Q: What does optB86b-vdW give for orthorhombic PdSe2 (space group Pbca) (ε_[100] = +2%, uniaxial)?
A: The strain-induced change in total energy is 0.895 meV/atom and the longitudinal stress in uniaxial tension (+) or compression (−) is 0.762 GPa.

Q: What does DFT (LDA) give for SrSi2-type BaSi2 (+1% (111) biaxial strain)?
A: The strain-induced change in total energy is 2.075 meV/atom and the direction-averaged in-plane stress σip (positive for tension) is 1.353 GPa.

Task: estimate the PET-OMat-S (machine-learned potential) result for Zn3MoN4 (space group Pmn21) (-3% biaxial strain in the (001) plane, other dimensions held).
Answer: strain-induced change in total energy 23.59 meV/atom and direction-averaged in-plane stress σip (positive for tension) -10.74 GPa

Q: What does DFT (r2SCAN) give for cubic Ba2ZrPbO6 (space group Fm-3m) (ε_[111] = -1%, uniaxial)?
A: The strain-induced change in total energy is 0.951 meV/atom and the longitudinal stress in uniaxial tension (+) or compression (−) is -2.005 GPa.